Simulation summary

At the PW91 level, rock-salt ZrN [Fm-3m] shows a density of states within about 0.2 eV of the Fermi level of 0.338 states/eV per atom and a mean Fermi velocity of 10.07 10⁵ m/s.

In the lab, Fe0.5Ni0.5 (alloy, Fm-3m) shows an ordered moment of 2.54 μB (single crystal, for Fe, 300 K, disordered, neutron scattering). At the DFT (PBE) level, FeNi [R-3m] shows a density of states within about 0.2 eV of the Fermi level of 0.909 states/eV per atom, a mean Fermi velocity of 3.431 10⁵ m/s, a spin polarisation near the Fermi level of -62.32 % and a largest spin moment on one atom of 2.549 μB.

According to DFT (PBE), AlN3W2 [Immm] has a density of states within about 0.2 eV of the Fermi level of 0.259 states/eV per atom.

At the r2SCAN meta-GGA level, L21 Cu2InLa (uniaxially strained by -4.5% along [111]) shows a density of states within about 0.2 eV of the Fermi level of 0.378 states/eV per atom, a mean Fermi velocity of 5.347 10⁵ m/s, an energy relative to the unstrained cell of 10.75 meV/atom and a uniaxial stress, positive in tension of -4.332 GPa.

At the PBE+D3(BJ) level, NaCl-type tin monoarsenide shows a density of states within about 0.2 eV of the Fermi level of 0.313 states/eV per atom and a mean Fermi velocity of 15.00 10⁵ m/s.

According to DFT (PBEsol), MoN2Nb [P3m1] (strained +2.25% in shear between [1-100] and [0001]) has a density of states within about 0.2 eV of the Fermi level of 0.330 states/eV per atom.

According to DFT (PBE), antimony(III,V) oxide [P42/mnm] has a density of states within about 0.2 eV of the Fermi level of 0.334 states/eV per atom and an energy relative to the C2/c structure of 119.7 meV/atom.

According to AM05, AlInNSb [P3m1] has a density of states within about 0.2 eV of the Fermi level of 0.234 states/eV per atom.